Calculated properties

[r²SCAN] Zn4CdS5(11-20) slab in P3m1, #156, Zn4CdS5 termination above Zn4CdS5: tensile surface stress averaged over directions = 0.3 N/m
[HSE06] AlBa3O4F(100) slab in Pnma, #62, O termination above Ba, from the bulk band edges: ionization potential = 5.4 eV
[r²SCAN] GaFeY2C(001) slab in P4/mmm, #123, FeGa termination above Y2C: work function = 4.2 eV
[HSE06] GaGePo in R-3m, #166: calculated layer band gap = 1.15 eV
[r²SCAN] Ti4NiS8(20-1) slab in C2/m, #12, half a layer of Ni termination above 4 S: work function = 5.2 eV
[HSE06] ZrSr6O8 in Fm-3m, #225, interstitial Zr (Zr_i) (remark: further charges may be stable): transition level above valence band (0/-1) = 5.16 eV, transition level below conduction band (0/-1) = 0.14 eV, transition level above valence band (-1/-2) = 5.20 eV, transition level below conduction band (-1/-2) = 0.10 eV
[HSE06] K3BAs2(110) slab in C2/c, #15, As termination above K, from the bulk band edges: electron affinity = 1.8 eV
[r2SCAN+U+rVV10] NaMn3Br8 in C2/m: magnetisation = 0.50 T, spin polarisation at Fermi level = 100 %